Simulation summary

CrSnGeO6 (P42nm) was studied in r2SCAN+U, where its atomic volume equals 10 Å³ per atom.